{"compound": "Rh5Zn6Ga", "space_group": "Immm, No. 71", "method": "r²SCAN", "plasma frequency [eV]": 4.23, "√⟨v_F²⟩ [×10⁵ m/s]": 6.37, "product of resistivity and mean free path [×10⁻¹⁶ Ω m²]": 19.1, "minimum unscreened plasma frequency [eV]": 3.54, "largest principal plasma frequency [eV]": 4.93, "resistivity–mean free path product along the best axis [×10⁻¹⁶ Ω m²]": 15.1}
{"compound": "LaPtGa2Ge", "space_group": "I4mm, No. 107", "method": "r²SCAN", "plasma frequency [eV]": 4.11, "√⟨v_F²⟩ [×10⁵ m/s]": 6.97, "product of resistivity and mean free path [×10⁻¹⁶ Ω m²]": 21.0, "minimum unscreened plasma frequency [eV]": 4.08, "largest principal plasma frequency [eV]": 4.17, "resistivity–mean free path product along the best axis [×10⁻¹⁶ Ω m²]": 19.7}
{"compound": "ZrPt2Zn3", "space_group": "P6/mmm, No. 191", "method": "r²SCAN", "plasma frequency [eV]": 4.84, "√⟨v_F²⟩ [×10⁵ m/s]": 4.97, "product of resistivity and mean free path [×10⁻¹⁶ Ω m²]": 12.5, "minimum unscreened plasma frequency [eV]": 3.39, "largest principal plasma frequency [eV]": 6.87, "resistivity–mean free path product along the best axis [×10⁻¹⁶ Ω m²]": 6.97}
{"compound": "CrNiRh", "space_group": "Imm2", "method": "r²SCAN", "plasma frequency [eV]": 3.39, "√⟨v_F²⟩ [×10⁵ m/s]": 2.50, "product of resistivity and mean free path [×10⁻¹⁶ Ω m²]": 11.9, "minimum unscreened plasma frequency [eV]": 3.15, "largest principal plasma frequency [eV]": 3.76, "resistivity–mean free path product along the best axis [×10⁻¹⁶ Ω m²]": 10.0}
{"compound": "Ta3Mo7", "space_group": "C2/m, No. 12", "method": "r²SCAN", "plasma frequency [eV]": 6.79, "√⟨v_F²⟩ [×10⁵ m/s]": 7.92, "product of resistivity and mean free path [×10⁻¹⁶ Ω m²]": 8.95, "minimum unscreened plasma frequency [eV]": 6.57, "largest principal plasma frequency [eV]": 7.01, "resistivity–mean free path product along the best axis [×10⁻¹⁶ Ω m²]": 8.48}
{"compound": "Mn4CrSe8", "space_group": "R-3m, No. 166", "method": "r²SCAN", "plasma frequency [eV]": 2.28, "√⟨v_F²⟩ [×10⁵ m/s]": 3.79, "product of resistivity and mean free path [×10⁻¹⁶ Ω m²]": 37.2, "minimum unscreened plasma frequency [eV]": 2.21, "largest principal plasma frequency [eV]": 2.32, "resistivity–mean free path product along the best axis [×10⁻¹⁶ Ω m²]": 36.4}
{"compound": "Ba2CoIr3O12", "space_group": "C2/m", "method": "r2SCAN+U", "plasma frequency [eV]": 1.43, "√⟨v_F²⟩ [×10⁵ m/s]": 1.52, "product of resistivity and mean free path [×10⁻¹⁶ Ω m²]": 40.3, "minimum unscreened plasma frequency [eV]": 1.19, "largest principal plasma frequency [eV]": 1.59, "resistivity–mean free path product along the best axis [×10⁻¹⁶ Ω m²]": 35.2}
{"compound": "BaIrZn2", "space_group": "Cmcm", "method": "r²SCAN", "plasma frequency [eV]": 3.91, "√⟨v_F²⟩ [×10⁵ m/s]": 4.54, "product of resistivity and mean free path [×10⁻¹⁶ Ω m²]": 16.3, "minimum unscreened plasma frequency [eV]": 2.77, "largest principal plasma frequency [eV]": 4.76, "resistivity–mean free path product along the best axis [×10⁻¹⁶ Ω m²]": 12.3}
{"compound": "PrNiGe", "space_group": "Pnma, No. 62", "method": "r²SCAN", "plasma frequency [eV]": 2.79, "√⟨v_F²⟩ [×10⁵ m/s]": 2.48, "product of resistivity and mean free path [×10⁻¹⁶ Ω m²]": 17.3, "minimum unscreened plasma frequency [eV]": 2.50, "largest principal plasma frequency [eV]": 3.21, "resistivity–mean free path product along the best axis [×10⁻¹⁶ Ω m²]": 12.4}
{"compound": "BaAu2InSe4", "space_group": "I222, No. 23", "method": "r2SCAN+rVV10", "plasma frequency [eV]": 2.17, "√⟨v_F²⟩ [×10⁵ m/s]": 3.94, "product of resistivity and mean free path [×10⁻¹⁶ Ω m²]": 45.2, "minimum unscreened plasma frequency [eV]": 1.89, "largest principal plasma frequency [eV]": 2.36, "resistivity–mean free path product along the best axis [×10⁻¹⁶ Ω m²]": 41.3}
{"compound": "MnIr3", "space_group": "I4/mmm, No. 139", "method": "r²SCAN", "plasma frequency [eV]": 4.49, "√⟨v_F²⟩ [×10⁵ m/s]": 3.47, "product of resistivity and mean free path [×10⁻¹⁶ Ω m²]": 9.56, "minimum unscreened plasma frequency [eV]": 2.85, "largest principal plasma frequency [eV]": 5.11, "resistivity–mean free path product along the best axis [×10⁻¹⁶ Ω m²]": 7.66}
{"compound": "YMo3B7", "space_group": "Pnma, No. 62", "method": "r²SCAN", "plasma frequency [eV]": 2.84, "√⟨v_F²⟩ [×10⁵ m/s]": 3.65, "product of resistivity and mean free path [×10⁻¹⁶ Ω m²]": 23.6, "minimum unscreened plasma frequency [eV]": 2.29, "largest principal plasma frequency [eV]": 3.35, "resistivity–mean free path product along the best axis [×10⁻¹⁶ Ω m²]": 16.7}
{"compound": "SrCa3Cu", "space_group": "Pm-3m, No. 221", "method": "r²SCAN", "plasma frequency [eV]": 3.18, "√⟨v_F²⟩ [×10⁵ m/s]": 5.29, "product of resistivity and mean free path [×10⁻¹⁶ Ω m²]": 27.8, "current spin polarization [%]": 28}
{"compound": "Ti3InN", "space_group": "C2/m, No. 12", "method": "r²SCAN", "plasma frequency [eV]": 2.34, "√⟨v_F²⟩ [×10⁵ m/s]": 2.30, "product of resistivity and mean free path [×10⁻¹⁶ Ω m²]": 22.1, "minimum unscreened plasma frequency [eV]": 2.05, "largest principal plasma frequency [eV]": 2.61, "resistivity–mean free path product along the best axis [×10⁻¹⁶ Ω m²]": 18.1}
{"compound": "ZrTaNbIr", "space_group": "F-43m, No. 216", "method": "r²SCAN", "plasma frequency [eV]": 4.80, "√⟨v_F²⟩ [×10⁵ m/s]": 4.44, "product of resistivity and mean free path [×10⁻¹⁶ Ω m²]": 10.9}
{"compound": "Y2PdPt3Si4", "space_group": "P-4m2, No. 115", "method": "r²SCAN", "plasma frequency [eV]": 4.81, "√⟨v_F²⟩ [×10⁵ m/s]": 5.87, "product of resistivity and mean free path [×10⁻¹⁶ Ω m²]": 13.2, "minimum unscreened plasma frequency [eV]": 3.66, "largest principal plasma frequency [eV]": 5.29, "resistivity–mean free path product along the best axis [×10⁻¹⁶ Ω m²]": 11.0}